Calculated properties

When the SrCuMnGe$_{2}$ (100) surface (I$\bar{4}$m2) (4.2 Å film) is calculated with GGA-PBEsol, the work function is 3.20 eV.